Computed values

When V13S24 (vanadium sulfide) in C2/m, no. 12 is calculated with DFT-r2SCAN, the highest magnetic moment on any atom is 1.87 Bohr magnetons, the magnetization is 0.30 T, the Fermi-level spin polarization magnitude is 100 % and the E(lowest non-FM order) − E(FM) is 6 meV per magnetic atom.
We ran DFT-r2SCAN on nine-layer rhombohedral barium ruthenate and found that its average surface energy γ_avg of the Wulff particle is 0.94 J/m^2, its proportion of the equilibrium particle surface occupied by the dominant facet type is 47 %, its flatness of the Wulff polyhedron is 1, its elongation of the Wulff polyhedron is 1.28, its particle sphericity from the Wulff construction is 0.92 and its E_f of a 5 nm nanoparticle is -1.937 eV atom⁻¹.